DFT results

crystal & symmetry & case & method & remark & result \\
\hline
LiVSe$_2$ & R3m, rhombohedral & (11$\bar{2}$0) surface plane, t$_{film}$ = 13.4 Å & PET-OMAD-S+D3(BJ) (machine-learned potential) & - & surface energy 1.59 J/m² \\
SrCuTaS$_4$ & P2$_1$/m, monoclinic & neutral Cu antisite on the Ta site (Cu$_\text{Ta}$), 28-atom host supercell & HSE06 & - & theoretical widest gap near the Fermi level 2.338 eV; theoretical gap between filled and empty levels 0.515 eV \\
Sn$_2$TeSeO$_{10}$ & C2, monoclinic & - & PBEsol & - & median energy of the optical transitions 7.163 eV; energy of mixing from SnSeO5 and SnTeO5 in the C2/c structure 6.734 meV/atom \\
Mg2FeTaO6 & R3 & neutral Ta-on-Fe antisite, 40-atom cell, from the pure elements & r²SCAN & not the ground state; doubtful & formation energy -3.24 eV \\
CrMoB$_2$ & Amm2, orthorhombic & - & PBEsol+DMFT & - & largest lasting moment of a d shell in the paramagnet 0.305 μB; largest instantaneous moment of a d shell 1.912 μB; mass enhancement of the quasiparticles 1.240 \\
ScNiP & Pnma & - & PET-OMat-S (machine-learned potential) & - & formation energy -1.20 eV per atom \\
AgCrTe$_2$ & R$\bar{3}$m, rhombohedral & - & WC & - & net magnetic moment 0.75 μB per atom \\
U$_2$PN$_2$ & P$\bar{3}$m1, trigonal & As-on-P substitution (As$_\text{P}$), substitution level 1/6 & HSE06 & - & spin polarisation near the Fermi level 89.29 %; net spin moment of the cell 18 μB; largest spin moment on one atom 1.208 μB \\
FeF2 & Pbcn & (010) surface, 11.5 Å film & HSE06 & not the ground state & ionization potential 5.99 eV \\
PdNi$_5$ & P$\bar{6}$m2, hexagonal & (11$\bar{2}$0) surface plane, t$_{film}$ = 3.8 Å & vdW-DF-C09 & doubtful: it includes the strain energy of another functional's geometry & surface energy 2.76 J/m² \\
Pb4CdTe5 & - & (100) film, about 8 Å thick ({322} on the underlying cubic axes), with S for the outermost Te & HISS & - & theoretical band gap 0.99 eV \\
SnSb$_2$Te$_4$ & R$\bar{3}$m, rhombohedral & Co-on-Sn substitution (Co$_\text{Sn}$), substitution level 1/4 & SevenNet-l3i5 (machine-learned potential) & doubtful: it includes the strain energy of another functional's geometry & substitution energy 1.36 eV \\